DFT results

With r²SCAN, we obtain for Au2BiScO4 (space group P-3m1, No. 164) ((0001) biaxial strain, ε = +1.5%) a V/N of 16.3 Å3/atom.